Simulation summary

[HISS] HfZrCdAg [P4mm]: density of states within about 0.2 eV of the Fermi level = 0.259 states/eV per atom, mean Fermi velocity = 6.430 10⁵ m/s
[optB86b-vdW+SOC] γ′-Fe3PdN: density of states within about 0.2 eV of the Fermi level = 0.892 states/eV per atom, largest spin moment on one atom = 2.550 μB, largest orbital moment on one atom, in size = 0.063 μB
[LDA] CaTi2O4-type MgAl2O4 (remark: doubtful: it includes the strain energy of another functional's geometry): energy of formation = -3.3 eV per atom [measured: MgAl2O4 (spinel, Fd-3m): formation enthalpy -2299.9 kJ/mol]
[PBE0-1/3] Cd3ZnTe4 [Amm2], +1.5% uniaxial strain along [100]: calculated band gap = 2.7 eV
[HSE06] cubic Laves phase NbCo2: energy of formation = 0.4 eV per atom [measured: formation enthalpy -13.7 kcal/mol (298 K)]
[rVV10] Hf6TeSe3 [Amm2]: density of states within about 0.2 eV of the Fermi level = 0.353 states/eV per atom, shear modulus (Hill average) = 37.98 GPa, Young's modulus (Hill average) = 93.24 GPa, Poisson's ratio (Hill average) = 0.227
[PBEsol] HfTaCSb [P6_3mc]: resistivity at 300 K = 22 μΩ cm
[LDA] Mg2CoZn2Hg [C2/m], on the lattice of Mg2CoZn2Cu: calculated band gap = 0.0 eV
[PBEsol] BaSrTa4O12 [P2/m]: volume = 13 Å³ per atom
[r2SCAN] Sr3Ti2SnO9 [P-3m1] (remark: doubtful): hole mass (harmonic mean over directions) = 1.131 m_e
[TM] Li3NbS3Te [R3m], -1% equibiaxial strain in (0001) (remark: doubtful: the cell isn't fully relaxed): volume = 27 Å³ per atom
[PBEsol] GaIn4N5 [I4/m]: energy of formation = 0.1 eV per atom